Within PBEsol, an ordered alloy with S substituting for 1 of 16 Mo atoms in molybdenum in No. 229 (neutral Mo15S cell of symmetry P4mm, in tension along [100], other stresses relaxed) (remark: the cell distorts with no load, and only one orientation of that was followed) is found to have a true tensile stress (at 1% tensile strain) of 3.03 GPa, a true tensile stress (at 2.5% tensile strain) of 7.30 GPa, a true tensile stress (at 5% tensile strain) of 13.6 GPa, a true tensile stress (at 7.5% tensile strain) of 18.4 GPa, a true tensile stress (at 10% tensile strain) of 21.2 GPa and a true tensile stress (at 12.5% tensile strain) of 21.7 GPa.
Within optB86b-vdW, an AbbA-BccB-AbbA-BccB-stacked 4-layer GaS (sites lettered from the bottom, anions in capitals) (remark: not checked against measurements; this method probably binds layers somewhat too strongly) is found to have an interlayer binding energy (per interface) of 19.26 meV/Å².
Within r2SCAN, a Zn atom (with a share of the trapped electrons; neighbours O at 1.94 and 1.99 Å; nearest metal Zn at 2.38 Å; 1.77 Å from the defect) at an O vacancy (charge 0; the missing O was bonded to 4 Zn; nearest metals Zn at 1.8 Å, Zn at 1.8 Å, Zn at 1.9 Å, Zn at 3.0 Å and Ga at 3.3 Å) in amorphous gallium-zinc oxide (1:1 Ga:Zn) (remark: such values missed their lab check; a learned potential made the glass) is found to have a quadrupole coupling C_Q of ⁶⁷Zn of 42.3 MHz and a field-gradient asymmetry η of 0.57.
Ti$_\text{Si}$ in sinoite (disilicon dinitride oxide) (net spin 0 μB at charge 0 and 1 μB at charge -1) was studied in HSE06 (remark: such values missed their lab check), where its emission width at 0 K (electron capture at charge 0) equals 0.59 eV and its emission width at 0 K (hole capture at charge -1) equals 0.60 eV.
Within r2SCAN, an O vacancy near the interface of amorphous Al$_2$O$_3$ on bixbyite In$_2$O$_3$(001) (2.5 Å into the bixbyite In2O3 from interface 2, at a site bonded to 4 In, Fermi level at the VBM of bixbyite In2O3, against O2 molecules) (remark: one site in one model; not checked against measurements) is found to have a formation energy (charge +2) of 0.36 eV, a formation energy (charge +1) of 2.25 eV and a formation energy (charge 0) of 4.28 eV.
Within r2SCAN+rVV10//rev-vdW-DF2, the reaction CN* → C* + N* on Al/Cu-terminated θ-CuAl2(101) (remark: not checked against measurements; the surface itself rearranges) is found to have a reaction energy (each species adsorbed separately) of -0.46 eV.
Within r2SCAN+rVV10 on r2SCAN geometries, one Sc atom dissolved in the fluorosilicate dielectric (SiOF) with 7% F (Fermi level at mid-gap) (remark: not checked against measurements; the glass is a bond-switching model) is found to have a most stable charge state of 1 e.
Within r2SCAN, I bound to the Si vacancy in titanium disilicide in No. 63 (the lowest of the inequivalent Si sites, I next to 4 Ti and 8 Si) is found to have a Bader charge of I of -0.62 e and a Bader volume of I of 22.0 Å³.
Within r2SCAN, a Zn atom (neighbours O at 1.99, 2.07, 2.21 and 2.22 Å; H at 1.67 Å; nearest metal Zn at 3.06 Å; 1.67 Å from the defect) at an O vacancy holding one H (charge -1; as H on metal; the missing O was bonded to 2 In, 1 Ga and 1 Zn; nearest metals Ga at 1.8 Å, In at 2.1 Å, In at 2.2 Å, Zn at 2.2 Å and In at 3.5 Å) in amorphous InGaZnO_x (In/Ga/Zn molar ratio 5/1/3) (remark: not checked against measurements; a learned potential made the glass; it may ionize in a larger cell; metals trap two of the electrons, and in HSE06 such forms are almost never as stable as charge +1; without the cell's charged background, about 0.2 eV higher per unit of positive charge; with the core hole its sign may differ) is found to have an initial-state Zn 1s binding-energy shift (relative to its element's mean in the defect-free film) of -0.02 eV and an initial-state Zn 1s binding-energy shift (relative to the same atom without the defect) of -0.06 eV.
the homogeneous gas reaction in which RuH$_3$(O)F and SiH$_4$ swap ligands to yield RuH$_4$(O) and SiH$_3$F was studied in transition-state theory with Eckart tunneling on PW6B95-D3(BJ)//ωB97X-D3(BJ) (remark: not checked against measurements; a species has a lower, rearranged form), where its log10 of the rate constant in cm³ molecule⁻¹ s⁻¹ (100 °C, high-pressure limit) equals -15.0, its log10 of the rate constant in cm³ molecule⁻¹ s⁻¹ (200 °C, high-pressure limit) equals -14.7, its log10 of the rate constant in cm³ molecule⁻¹ s⁻¹ (300 °C, high-pressure limit) equals -14.4 and its log10 of the rate constant in cm³ molecule⁻¹ s⁻¹ (400 °C, high-pressure limit) equals -14.2.
Within HSE06, Fe$_\text{i}$ in hafnium zirconate in No. 4 (an ordered alloy) (remark: a lower state may be missing; this method missed its lab check on levels) is found to have a zero phonon line (hole capture at charge +1) of 3.21 eV, a relaxation energy (hole capture at charge +1) of 0.98 eV, a mean phonon energy (hole capture at charge +1) of 62 meV, a lower bound on the Huang Rhys factor (hole capture at charge +1) of 15.8, a classical barrier to nonradiative capture (hole capture at charge +1) of 1.28 eV and an emission peak if radiative (hole capture at charge +1) of 2.23 eV.
An In atom (neighbours O at 2.03, 2.12, 2.12, 2.25, 2.35 and 2.52 Å; nearest metal In at 3.09 Å) in amorphous InGaZnO_x (In/Ga/Zn molar ratio 5/1/6) (defect-free, quenched sample 7) was studied in r2SCAN ΔSCF (remark: not checked against measurements; a learned potential made the glass), where its core-level In 3d binding-energy shift (relative to its element's mean in the defect-free film) equals 0.14 eV.